Simulation summary

Q: What does HSE06 give for ScVPt2Sn2 (Pmn21)?
A: The calculated direct band gap is 0.31 eV and the calculated band gap including spin-orbit coupling is 0.15 eV.

Task: estimate the r2SCAN result for trigonal ordered Hf0.75Ti0.25P (P3m1, no. 156).
Answer: color coordinate L* 76, a* 0.00, CIELAB b* 8 and metric chroma C*ab 8

Q: What does r2SCAN give for monoclinic Ba2Sr3Ca2 (C2/m, no. 12)?
A: The maximum ρλ over the transport axes is 108 ×10⁻¹⁶ Ω m².

Q: What does r²SCAN+rVV10 give for trigonal KLiPuBr6 (P-31c, no. 163)?
A: The ΔHf is -1.7 eV atom⁻¹.

Task: estimate the r²SCAN shifted to the HSE06 gap result for aluminogermanate sodalite Li4Al3Ge3O12I.
Answer: long-wavelength refractive index 1.64, high-frequency relative permittivity 2.67, n(589 nm) 1.66, constringence 43, energy at which direct absorption first reaches 1 per micrometre 4.67 eV and calculated E_onset − Eg 0.04 eV

Task: estimate the r2SCAN result for tetragonal ZrAgSn2 (P4/nmm, no. 129).
Answer: bandwidth of hyperbolic dispersion 0.00 eV and mean imaginary dielectric constant ε₂ due to interband transitions at wavelengths of 800 to 2500 nm 32

Task: estimate the r2SCAN result for hexagonal Zr2Ga (P6_3/mmc, no. 194).
Answer: absorption cross section per particle volume (C_abs/V) for a small sphere immersed in water, 400 to 700 nm 12 μm²/μm³ and absorption cross section per particle volume (C_abs/V) for a small sphere immersed in water, 700 to 1350 nm 5.7 μm²/μm³

Q: What does r²SCAN+rVV10 give for monoclinic LiNpCl6 (C2/m, no. 12)?
A: The electron effective mass parallel to the layers is 12 m₀, the electron density-of-states effective mass is 12 m₀, the conduction-band effective DOS at room temperature is 1e+21 per cm³, the energy of the next same-spin conduction band above the lowest conduction band is 0.00 eV, the mh is 8.0 m₀ and the effective mass of holes within the layers is 5.9 m₀.

Q: What does r2SCAN give for orthorhombic Y2RhAgAl4 (Amm2, no. 38)?
A: The ε′(633 nm) is -3.2 and the dielectric loss factor ε″ at 633 nm wavelength is 19.

Task: estimate the r2SCAN result for orthorhombic RhPtAuIn (Pmmm, no. 47).
Answer: mean atomic volume 16 Å^3/atom

Task: estimate the r2SCAN result for monoclinic CuScSnSe3 (P2_1/m, no. 11).
Answer: energy separation between the two highest valence bands 0.00 eV

Q: What does r²SCAN+rVV10 give for Ge3As2P (C2/m)?
A: The B/G is 1.34, the longitudinal sound velocity is 3.77 km s⁻¹, the shear-wave speed cs is 2.31 km s⁻¹, the Debye-averaged speed of sound is 2.55 km s⁻¹, the T_Debye is 267 K and the minimum lattice thermal conductivity κ_min is 0.58 W m-1 K-1.